DFT results

When Ti5Ir (space group P4/mmm) is calculated with PET-OMAD-S (machine-learned potential), the isotropic shear modulus μ (Hill approximation) is 44.34 GPa, the Hill Young's modulus EH is 118.7 GPa, the elastic stiffness coefficient c11 is 176.2 GPa, the elastic stiffness coefficient c12 is 103.7 GPa, the elastic stiffness coefficient c13 is 102.0 GPa and the elastic stiffness coefficient c33 is 142.9 GPa.
When Zr3TiSe8 (space group Cm) is calculated with MACE-MPA-0 (machine-learned potential), the isotropic shear modulus μ (Hill approximation) is 21.54 GPa, the Hill Young's modulus EH is 56.24 GPa, the maximum phonon frequency at Γ (simulation cell) is 209.6 cm⁻¹, the Hill-averaged Poisson ratio is 0.306, the longitudinal sound velocity vl (polycrystalline) is 3.694 km s⁻¹ and the transverse elastic wave velocity in the polycrystal is 1.954 km s⁻¹.
When In2Al2GaP4As (space group Imm2) is calculated with PET-OMat-S+D3(BJ) (machine-learned potential), the isotropic shear modulus μ (Hill approximation) is 38.47 GPa, the Hill Young's modulus EH is 98.25 GPa, the maximum phonon frequency at Γ (simulation cell) is 441.6 cm⁻¹, the mixing enthalpy with respect to Imm2 In2Al3P4As and Imm2 In2Ga3P4As is -3.674 meV atom⁻¹, the Hill-averaged Poisson ratio is 0.277 and the empirical Vickers hardness estimate is 5.809 GPa.
When Pb4CdSnS6 (space group P-3m1) is calculated with DFT-PBEsol, the isotropic shear modulus μ (Hill approximation) is 28.24 GPa, the Hill Young's modulus EH is 73.82 GPa, the elastic stiffness coefficient c11 is 96.76 GPa, the elastic stiffness coefficient c12 is 45.06 GPa and the elastic stiffness coefficient c13 is 49.65 GPa.
When Cd2SbI (space group I-42d) is calculated with DFT-PBEsol, the isotropic shear modulus μ (Hill approximation) is 8.66 GPa, the Hill Young's modulus EH is 23.57 GPa, the elastic stiffness coefficient c11 is 32.88 GPa, the elastic stiffness coefficient c12 is 25.36 GPa, the elastic stiffness coefficient c13 is 24.27 GPa and the elastic stiffness coefficient c33 is 40.35 GPa.
We ran PBEsol+D3(BJ) on NaLiS (space group F-43m) and found that its isotropic shear modulus μ (Hill approximation) is 17.57 GPa, its Hill Young's modulus EH is 45.73 GPa, its elastic stiffness coefficient c11 is 71.19 GPa, its elastic stiffness coefficient c12 is 22.08 GPa and its elastic stiffness coefficient c44 is 14.00 GPa.
When WPd3Cu2 (space group P4/mmm) is calculated with PET-OMAD-S (machine-learned potential), the isotropic shear modulus μ (Hill approximation) is 78.10 GPa, the Hill Young's modulus EH is 206.6 GPa, the elastic stiffness coefficient c11 is 305.0 GPa, the elastic stiffness coefficient c12 is 123.8 GPa, the elastic stiffness coefficient c13 is 166.4 GPa and the elastic stiffness coefficient c33 is 231.1 GPa.
When GaAl2P2N (space group Imm2) is calculated with PET-OMAD-S (machine-learned potential), the isotropic shear modulus μ (Hill approximation) is 52.46 GPa, the Hill Young's modulus EH is 134.8 GPa, the Hill-averaged Poisson ratio is 0.285, the empirical Vickers hardness estimate is 7.921 GPa, the longitudinal sound velocity vl (polycrystalline) is 7.266 km s⁻¹ and the transverse elastic wave velocity in the polycrystal is 3.983 km s⁻¹.
When CoWMo6 (space group C2/m) is calculated with EAM (force field) (remark: not the ground state), the isotropic shear modulus μ (Hill approximation) is 112.2 GPa, the Hill Young's modulus EH is 291.0 GPa, the maximum phonon frequency at Γ (simulation cell) is 288.0 cm⁻¹, the Hill-averaged Poisson ratio is 0.297, the longitudinal sound velocity vl (polycrystalline) is 5.931 km s⁻¹ and the transverse elastic wave velocity in the polycrystal is 3.188 km s⁻¹.
When In2GaAl3Sb6 (space group P31m) is calculated with SevenNet-l3i5 (machine-learned potential), the isotropic shear modulus μ (Hill approximation) is 16.14 GPa, the Hill Young's modulus EH is 42.87 GPa, the elastic stiffness coefficient c11 is 66.39 GPa, the elastic stiffness coefficient c12 is 33.19 GPa, the elastic stiffness coefficient c13 is 26.81 GPa and the elastic stiffness coefficient c33 is 68.20 GPa.
When BeCu2GeTe4 (space group I-42m) is calculated with PET-OMAD-S (machine-learned potential), the isotropic shear modulus μ (Hill approximation) is 24.81 GPa, the Hill Young's modulus EH is 64.91 GPa, the elastic stiffness coefficient c11 is 78.09 GPa, the elastic stiffness coefficient c12 is 44.75 GPa, the elastic stiffness coefficient c13 is 45.92 GPa and the elastic stiffness coefficient c33 is 78.04 GPa.
We ran PET-MAD-S 1.6 (machine-learned potential) on Sr2Mg2Ag4AlIn3 (space group Cm) and found that its isotropic shear modulus μ (Hill approximation) is 20.55 GPa, its Hill Young's modulus EH is 53.93 GPa, its maximum phonon frequency at Γ (simulation cell) is 251.3 cm⁻¹, its mixing enthalpy with respect to P-3m1 SrMgAg2In2 and P-3m1 SrMgAg2Al2 is 3.841 meV atom⁻¹, its Hill-averaged Poisson ratio is 0.312 and its longitudinal sound velocity vl (polycrystalline) is 3.571 km s⁻¹.
When silver aluminium telluride (space group R-3m) is calculated with MACE-MPA-0 (machine-learned potential), the isotropic shear modulus μ (Hill approximation) is 12.64 GPa, the Hill Young's modulus EH is 34.91 GPa, the elastic stiffness coefficient c11 is 84.93 GPa, the elastic stiffness coefficient c12 is 34.58 GPa, the elastic stiffness coefficient c13 is 34.19 GPa and the elastic stiffness coefficient c33 is 65.89 GPa.
When InAl3P3Sb (space group P3m1) is calculated with SevenNet-0 (machine-learned potential), the isotropic shear modulus μ (Hill approximation) is 25.73 GPa, the Hill Young's modulus EH is 68.17 GPa, the elastic stiffness coefficient c11 is 100.6 GPa, the elastic stiffness coefficient c12 is 46.92 GPa, the elastic stiffness coefficient c13 is 43.05 GPa and the elastic stiffness coefficient c33 is 116.3 GPa.
When Ti2TaC2 (space group C2/c) is calculated with MACE-MPA-0 (machine-learned potential), the isotropic shear modulus μ (Hill approximation) is 123.4 GPa, the Hill Young's modulus EH is 308.1 GPa, the Hill-averaged Poisson ratio is 0.249, the longitudinal sound velocity vl (polycrystalline) is 6.743 km s⁻¹, the transverse elastic wave velocity in the polycrystal is 3.899 km s⁻¹ and the θD from the mean sound velocity is 558.1 K.
When W2InGaO8 (space group Imm2) is calculated with DFT-PBEsol, the isotropic shear modulus μ (Hill approximation) is 73.64 GPa, the Hill Young's modulus EH is 197.5 GPa, the Hill-averaged Poisson ratio is 0.341, the longitudinal sound velocity vl (polycrystalline) is 6.062 km s⁻¹, the transverse elastic wave velocity in the polycrystal is 2.978 km s⁻¹ and the θD from the mean sound velocity is 443.2 K.